Calculated properties

## Ti2N in P42/mnm, P migration by the interstitial mechanism, at rest P takes a site of N and pushes that atom out, in the fastest direction, along [001], under 1 bar of P2, as if the solution stayed dilute and no compound formed
RPBE + harmonic transition-state theory on rescaled r²SCAN geometries and vibrations results
remark: not checked against measurements; the lowest interstitial has a host atom off its site, which may take a high barrier to reach; in the undisturbed crystal it would dissolve less, bind to vacancies more strongly and perhaps move faster; one saddle of the network is mostly a move of host atoms, with an assumed prefactor; a lower path may have been missed; reaching this path from the most stable site may cost more
base-10 logarithm of the permeability in atoms per meter per second at 100 °C: 6.9
base-10 logarithm of the permeability in atoms per meter per second at 400 °C: 11.1
base-10 logarithm of the permeability in atoms per meter per second at 800 °C: 13.2